First-principles data

Compound; System; Functional; Remark; Intensity-weighted band center in the harmonic approximation [cm⁻¹]
hydroxylated α-cristobalite SiO2(101) (single silanols, 4.9 OH/nm²); "band of the bend of OH bonded to Si (mixed with the bend of OH bonded to Ga; the lower in wavenumber of 2 such; 2 modes per cell) at the reacting site before the step Ga-O-H* + HfCl4 → Ga-O-HfCl3* + HCl (earlier: GaMe3 binds at O-H and loses Me as CH4, then H2O replaces the grafted group's Me with OH, releasing CH4 (twice)), 1.6 nm² supercell"; r2SCAN+rVV10; such values missed their lab check in r2SCAN+rVV10; 864